| Crystal | Symmetry | Case | Theory | Remark | Result |
|---|---|---|---|---|---|
| TiNiCuIn | F-43m | (111) surface, ending in In over Ni and, on the other side, ending in Cu over Ti | r²SCAN | - | average surface energy 1.84 J m⁻²; mean direction-averaged surface stress (tensile positive) 2.7 N/m |
| AgCuGa2Se4 | I-4 | (110) surface, ending in AgGaSe2 over Se, from the bulk band edges | HSE | - | conduction band minimum below the vacuum level 4.50 eV |
| CoBaP2O7 (010) | P-1 | CoO2 termination above O | r2SCAN+U | - | half the trace of the surface stress tensor (tensile positive) 0.5 N/m |
| TiHf3O8 (10-2) | P-1 | 5 O termination above Hf2O, from the bulk band edges | HSE | - | IP 7.16 eV |
| Ru0.125Ta1.875O5 | C2/c | random solid solution | r²SCAN | - | volume per atom 11.9 Å³ per atom |
| In4AuRh (101) | P4/mmm | In termination above In and RhAu | r²SCAN | - | outward relaxation of surface In atoms relative to the slab center -0.05 Å |
| Zn4SeS3 | R3m | sulfur interstitial (S_i) | r2SCAN with HSE06 band edges | - | (+/0) defect level above the top of the valence band 0.19 eV; (+/0) defect level below the bottom of the conduction band 2.53 eV; (0/2-) defect level above the top of the valence band 2.71 eV; (0/2-) defect level below the bottom of the conduction band 0.01 eV |
| DyAsTe (102) | Pnma | As termination above Te | r²SCAN | - | outward relaxation of surface As atoms relative to the slab center 0.08 Å |
| CuY3O6 | P-1 | hafnium-on-yttrium substitution (Hf_Y), 1a site at (0, 0, 0) | HSE | further charges may be stable | (+/0) defect level above the top of the valence band 1.17 eV; (+/0) defect level below the bottom of the conduction band 1.09 eV |
| Zn2TeSe | Cm | - | r2SCAN+rVV10 with HSE06 band edges | - | p-type limit of EF − EV -0.57 eV; n-type Fermi-level limit below the conduction band edge 0.15 eV |
| LaY7O12 | C2/c | O vacancy, site 8f at 0.13 0.36 0.03 | r2SCAN with HSE06 band edges | - | ZPL for capture of a valence-band hole (initial charge state +1) 3.03 eV; E_rel (h⁺ capture at q = +1) 0.95 eV; avg. phonon energy (h⁺ capture at q = +1) 49 meV; lower-bound Huang-Rhys factor for capture of a hole by the defect with charge +1 19.5; crossing-point barrier for nonradiative multiphonon hole capture by the center in charge state +1 1.15 eV; free-to-bound emission peak (radiative hole capture, initial q = +1) 2.09 eV |
| α-V2Zn2O7 | - | lithium-on-zinc substitution (Li_Zn) | r2SCAN with HSE06 band edges | further charges may be stable | (+/-) defect level above the top of the valence band 0.71 eV; (+/-) defect level below the bottom of the conduction band 3.33 eV |
| MgAl2S4 | R-3m | Al vacancy, in the growth that favours it most | r2SCAN+rVV10 with HSE06 band edges | further charges may be stable | charge-state +1 formation energy (EF at the VB maximum) 1.13 eV; charge-state 0 formation energy (EF at the VB maximum) 1.97 eV; charge-state -1 formation energy (EF at the VB maximum) 2.95 eV; charge-state -2 formation energy (EF at the VB maximum) 4.56 eV; charge-state -3 formation energy (EF at the VB maximum) 6.16 eV |
| wurtzite AlSb | - | titanium-on-aluminum substitution (Ti_Al) | HSE | - | (+/0) defect level above the top of the valence band 0.01 eV; (+/0) defect level below the bottom of the conduction band 1.63 eV; (0/-) defect level above the top of the valence band 0.86 eV; (0/-) defect level below the bottom of the conduction band 0.78 eV |
| ferroelectric orthorhombic HfO2 | - | strontium–aluminum complex (Sr_Hf–Al_Hf) | r²SCAN | the host may rearrange around Al_Hf–Sr_Hf(0); the host may rearrange around Al_Hf–Sr_Hf(-1) | (0/-) defect level above the top of the valence band 0.18 eV |
| Cd5OS4 | I-4m2 | vacancy on the sulfur sublattice (V_S), 4f position, fractional coordinates 0, 0.5, 0.05, optimal growth conditions for forming this defect | r2SCAN with HSE06 band edges | further charges may be stable | formation energy with the Fermi level at midgap 0.35 eV |
| MgCaBaSbP | Cmc2_1 | hydrogen interstitial defect (H_i) | HSE | - | (+/-) defect level above the top of the valence band 0.65 eV; (+/-) defect level below the bottom of the conduction band 0.65 eV |
| alpha′-CoFe | - | dilute Pt impurity | r²SCAN | it replaces Co | solution energy at the solubility limit 0.45 eV; volume difference relative to the pure host 6.5 Å³ per solute atom; solute magnetic moment 0.6 μB |
| GaCo3Ge2 (0001) | P6/mmm | a half layer of Ge termination above Co3Ga | r²SCAN | - | half the trace of the surface stress tensor (tensile positive) 2.6 N/m |
| RhZnF6 (0001) | R-3 | a half layer of Zn termination above 3 F | r²SCAN | - | outward relaxation of surface Zn atoms relative to the slab center -2.00 Å |
| 4H-SiC | - | carbon–boron complex (C_i–B_C) | HSE | B_C–C_i(+1) has rearranged away from the named sites | total magnetization for charge state q = +1 0 μB |
| Ga4As3P | P-43m | As vacancy | r2SCAN with HSE06 band edges | - | ZPL for capture of a valence-band hole (initial charge state 0) 0.90 eV; E_rel (h⁺ capture at q = 0) 0.74 eV; avg. phonon energy (h⁺ capture at q = 0) 12 meV; lower-bound Huang-Rhys factor for capture of a hole by the defect with charge 0 61.4; crossing-point barrier for nonradiative multiphonon hole capture by the center in charge state 0 0.01 eV |
| CsCl-type CdGd (111) | - | a half layer of Cd termination above Gd | r²SCAN | - | surface energy 1.09 J m⁻² |
| Sn5Ir6B2 (10-11) | P-62m | Sn termination above Ir | r²SCAN | - | work function Φ 4.63 eV |
| Ti3MnMg2S8 (01-12) | R-3m | a half layer of Mg termination above 2 S | r²SCAN | - | work function Φ 4.69 eV |
| AlCuGeS4 | I-4 | vacancy on the germanium sublattice (V_Ge) | r2SCAN with HSE06 band edges | further charges may be stable | (2-/3-) defect level above the top of the valence band 2.73 eV; (2-/3-) defect level below the bottom of the conduction band 0.24 eV |
| BPS4 | I222 | B vacancy | HSE | - | (+/0) defect level above the top of the valence band 0.75 eV; (+/0) defect level below the bottom of the conduction band 2.34 eV; (0/-) defect level above the top of the valence band 0.91 eV; (0/-) defect level below the bottom of the conduction band 2.18 eV |
| alpha-quartz SiO2 | - | zirconium–magnesium complex (Zr_Si–Mg_Si) | HSE | - | binding energy of the complex (> 0 is attractive) for (Mg_Si–Zr_Si)′′ from Mg_Si′′ + Zr_Si^× -0.01 eV |
| K2NiF4-type Ca2GeO4 | I4/mmm | germanium interstitial (Ge_i) | HSE | - | (4+/2+) defect level above the top of the valence band 2.50 eV; (4+/2+) defect level below the bottom of the conduction band 2.59 eV; (2+/0) defect level above the top of the valence band 3.28 eV; (2+/0) defect level below the bottom of the conduction band 1.80 eV; (0/-) defect level above the top of the valence band 3.68 eV; (0/-) defect level below the bottom of the conduction band 1.41 eV |
| In3Pt2 | P-3m1 | neutral vacancy on the indium sublattice (V_In), 1a position, fractional coordinates 0, 0, 0, indium-rich environment | r²SCAN | - | defect formation enthalpy ΔHf 1.54 eV |
| 4H-AlN | P63mc | N on Al's site, site 2a at 0 0 0 | HSE | further charges may be stable | (-/2-) defect level above the top of the valence band 3.93 eV; (-/2-) defect level below the bottom of the conduction band 1.38 eV |
| YPdSi2 | Pnma | (100) surface, ending in half a plane of Pd over Y | r²SCAN | - | work function Φ 3.60 eV |